Calculated properties

PtFe4Ni3 [C2] (+3% uniaxial strain along [100]) was studied in r2SCAN meta-GGA, where its net moment equals 1.75 μB/atom.
Within SevenNet-l3i5 (machine-learned potential), LaTiPt2Ge2 [P-3m1] (remark: without LO-TO splitting) is found to have a top optical phonon of 212 cm-1.
IrGa2 [Fm-3m] was studied in r2SCAN meta-GGA, where its energy of formation equals -0.43 eV/atom.
Within rMS-RPBEl, Pu3Ga [P4mm] is found to have a calculated band gap of 0.00 eV.